Formula; Symmetry; Case; Functional; Remark; Surface energy per unit area [J/m^2]
V2SiS4(100) slab; Fd-3m; -; DFT (r2SCAN); -; 0.8
CuFe2HfC2O4F12(001) slab; C2/c; -; r2SCAN+rVV10; -; 0.5
LiZn2InTe4(100) slab; I-4; -; DFT (r2SCAN); -; 0.6
Fe3Ni4(105) slab; I4/mmm; -; DFT (r2SCAN); -; 2.3
LiTlBr4(112) slab; I-4; -; r2SCAN+rVV10; -; 0.2
Na7VO6(100) slab; Pna2_1; -; DFT (r2SCAN); -; 0.4
CuMgCdInSe4; Pc; (010) surface; r2SCAN+rVV10; -; 0.4
TaMn3Pd12(113) slab; P4/mmm; -; DFT (r2SCAN); -; 1.7
As5F3(0001) slab; P-3; -; r2SCAN+rVV10; -; 0.1
PdBe(100) slab; P2_13; -; DFT (r2SCAN); -; 1.7
CsK2NaGe2Si2; Pnma; (010) surface; DFT (r2SCAN); may be polar; 0.3
Rh2MnSi; Fm-3m; (111) surface; r2SCAN+rVV10; -; 2.3
BiPaO4(111) slab; I4_1/amd; -; DFT (r2SCAN); -; 0.7
Li4Co4RuSi(211) slab; P2/m; -; DFT (PBEsol); -; 1.0
orthorhombic manganese germanium nitride(120) slab; -; -; DFT (r2SCAN); -; 1.7
Mg3IrO6(10-14) slab; R3; -; DFT (r2SCAN); may be polar; 1.4
CrNb5O6; P4/mmm; (100) surface; DFT (r2SCAN); -; 1.5
SnSb2Te4; R-3m; (0001) surface; r2SCAN+rVV10; -; 0.2
Pt3AlO2; P-3m1; (01-12) surface; DFT (r2SCAN); -; 1.6
KHgSn(110) slab; C2/m; -; r2SCAN+rVV10; -; 0.5
Fe7Ge; C2/m; (201) surface; r2SCAN+rVV10; -; 2.6
CaNb4O6; P4/mmm; (001) surface; DFT (r2SCAN); -; 1.1
CdPo; P42/mnm; (100) surface; DFT (r2SCAN); -; 0.1
MgB2C2(001) slab; Cmce; -; DFT (r2SCAN); may be polar; 1.6
PrB2O4Cl(101) slab; P2_1; -; r2SCAN+rVV10; -; 0.9
Ag2BiIO6(0001) slab; R3; -; r2SCAN+rVV10; -; 0.4
Au4ZnGa7(111) slab; P-43m; -; DFT (r2SCAN); -; 0.8
Ca2MnAl3(210) slab; P4_332; -; DFT (r2SCAN); -; 1.1
tetragonal molybdenum nickel boride(310) slab; -; spin polarisation off; DFT (r2SCAN); -; 3.1
Zr2Nb6Mn9Be2(10-11) slab; P-6m2; -; DFT (r2SCAN); -; 2.2
LiFeSiO4(101) slab; C222_1; -; DFT (r2SCAN); -; 1.0
Nb2VSe9(10-2) slab; P2_1/m; -; r2SCAN+rVV10; perhaps lowered by a distortion; 0.3